BaSrSi (Pnma), at 600 K | r²SCAN | 100 × F_cubic/F_harmonic at classical thermal displacements 28 | percentage of the inverse lifetime of heat-carrying phonons due to four-phonon collisions 22 | percent of lattice heat conduction due to interband phonon tunneling 21
tristrontium dibismuthide (R-3), at 300 K | r2SCAN+rVV10 | 100 × F_cubic/F_harmonic at classical thermal displacements 19 | percentage of the inverse lifetime of heat-carrying phonons due to four-phonon collisions 6 | percent of lattice heat conduction due to interband phonon tunneling 11